Crystal & Symmetry & Case & Method & Remark & Result & measured \\
\hline
Ag3 La2 Pt4 Zn1 & C222, #21 & under biaxial strain of +2% in the (100) plane & PBEsol & - & electronic DOS in a window of about ±0.2 eV centered on the Fermi energy 0.364 states/eV per atom; strain energy 9.085 meV/atom; average of the two in-plane principal stresses (tension taken as positive) 3.573 GPa & - \\
Na2CaHfTe4 & P2/m & -0.8% biaxial strain in the (001) plane & optB88-vdW & - & strain energy -0.089 meV/atom; average of the two in-plane principal stresses (tension taken as positive) -0.595 GPa & - \\
Nb3 Se2 Ta1 & P4mm, #99 & - & optB88-vdW & doubtful: it includes the strain energy of another functional's geometry & mixing energy relative to Ta$_{2}$Se and Nb$_{2}$Se in the P4/nmm structure -20.59 meV/atom & - \\
Al3 N4 Sc1 & P3m1, #156 & - & LDA & - & calculated bandgap energy 2.97 eV & - \\
C1 O1 Zr2 & R-3m, #166 & -1% strain applied along the [0001] axis & SevenNet-0 (machine-learned potential) & - & strain energy 0.723 meV/atom; stress along the uniaxial loading direction (positive for tension) -1.766 GPa & - \\
Ag1 Au1 O2 & Pmna, #53 & - & SCAN+rVV10 & doubtful: it relaxed to a cell whose proportions differ from the given one's by over 8% & average volume per atom 14.3 A^3/atom & - \\
Al2SSe2 & Cc & - & PBEsol & doubtful & orientationally averaged effective hole mass (harmonic average) 0.750 m₀ & - \\
AgSn2Bi3 & Cc & - & PBEsol & - & crystallographic density D$_{x}$ 7.368 g/cm³; average nearest-neighbor distance 2.810 Å; lattice parameter along the a axis 8.040 Å; cell parameter along the b axis 14.20 Å; lattice constant c 8.135 Å; ∠(a, c) of the conventional cell 109.3 ° & - \\
Al3 As4 Ga2 In1 Sb2 & Cm, #8 & - & PET-OMat-S (machine-learned potential) & - & isotropic aggregate V$_{P}$ 4.561 km/s; shear sound speed (polycrystalline) 2.599 km/s; θ$_{D}$ from the mean sound velocity 287.9 K & - \\
In2 Li1 Pd1 & Fm-3m, #225 & - & PET-OMat-S (machine-learned potential) & - & average volume per atom 18.1 A^3/atom & - \\
O6 V2 Zn1 & Amm2, #38 & under biaxial strain of -1% in the (001) plane & r2SCAN & - & strain energy 1.536 meV/atom; average of the two in-plane principal stresses (tension taken as positive) -1.667 GPa & - \\
Br5 Cl1 Cs2 Li4 & I-42m, #121 & - & PET-MAD-S 1.6 (machine-learned potential) & - & average volume per atom 29.1 A^3/atom & - \\
Cu1 Hf1 Zr2 & P4/mmm, #123 & under biaxial strain of -0.8% in the (001) plane & rMS-RPBEl & - & electronic DOS in a window of about ±0.2 eV centered on the Fermi energy 0.759 states/eV per atom; average Fermi velocity 2.840 10⁵ m/s; strain energy 1.478 meV/atom; average of the two in-plane principal stresses (tension taken as positive) -1.268 GPa & - \\
Ga1 In1 P2 & P3m1, #156 & -0.75% strain applied along the [1-100] axis & WC & - & calculated bandgap energy 0.55 eV & unstrained Ga0.5In0.5P (alloy, F-43m): band gap 1.85 eV (direct) \\
Al5 Ru3 & P-6m2, #187 & - & HSE06 & without LO-TO splitting & highest optical phonon frequency at Γ 417 1/cm & - \\
PdAg2Br6 & P-31m & - & HSE06 & - & calculated bandgap energy 0.57 eV & - \\
K1 Sc1 Te2 & P6$_{3}$/mmc, #194 & keeping the RbScTe$_{2}$ lattice & BEEF-vdW & - & calculated bandgap energy 0.97 eV & - \\
Pt2MgGa & P4/mmm & - & mBEEF & - & average volume per atom 14.8 A^3/atom & - \\
Fe1 La3 Sb1 & P4mm, #99 & - & HSE06 & without LO-TO splitting & highest optical phonon frequency at Γ 214 1/cm & - \\
As1 Ge2 Ti3 Zr3 & P-62m, #189 & - & vdW-DF3-opt2 & - & average volume per atom 17.7 A^3/atom & - \\
Ga2 S3 Te1 Tl2 & P3m1, #156 & - & LDA & - & VRH shear modulus G 16.39 GPa; Young's modulus (Voigt–Reuss–Hill average) 42.08 GPa; C11 76.39 GPa; C12 23.02 GPa; C13 15.36 GPa; C33 44.45 GPa & - \\
Al7 Cu1 & P4/mmm, #123 & - & PET-OMAD-S (machine-learned potential) & - & E$_{form}$ -0.01 eV/atom & - \\
Ga2 Se2 Te1 & I4$_{1}$md, #109 & - & PBEsol+SOC & - & lowest optical phonon frequency at Γ (imaginary shown as negative) 38.48 1/cm & - \\
Cl5 Fr2 O1 W1 & I4mm, #107 & under biaxial strain of +1% in the (001) plane & PET-MAD-S 1.6 (machine-learned potential) & - & average volume per atom 30.1 A^3/atom & - \\